DFT results

* Cs1 O1 Zn1 in Immm, No. 71: HSE06 calculated least direct gap 1.85 eV, calculated band gap with spin-orbit coupling 1.85 eV
* Bi3 O7 Ta1 in C222$_{1}$, No. 20: HSE06 calculated least direct gap 3.53 eV, calculated band gap with spin-orbit coupling 3.00 eV, calculated least direct gap with spin-orbit coupling 3.08 eV
* Cr2 Mn3 Ni1 O24 P6 in P1, No. 1: HSE06 calculated least direct gap 2.04 eV
* Ba3 Ca1 O6 Pd1 in R$\bar{3}$c, No. 167: HSE06 calculated least direct gap 3.51 eV, calculated band gap with spin-orbit coupling 3.51 eV
* ordered Cs$_{1.5}$Rb$_{0.5}$CdH$_{4}$ in P$\bar{3}$m1, No. 164: HSE06 calculated least direct gap 4.77 eV, calculated band gap with spin-orbit coupling 4.52 eV
* K2SeI6 in I4/m: HSE06 calculated least direct gap 1.89 eV, calculated band gap with spin-orbit coupling 1.62 eV, calculated least direct gap with spin-orbit coupling 1.71 eV
* C14H10N4 in P-1: HSE06 calculated least direct gap 3.54 eV, calculated band gap with spin-orbit coupling 3.46 eV
* Mg1 Pd2 Sb2 Zr1 in I$\bar{4}$2d, No. 122: HSE06 calculated least direct gap 0.53 eV, calculated band gap with spin-orbit coupling 0.50 eV, calculated least direct gap with spin-orbit coupling 0.52 eV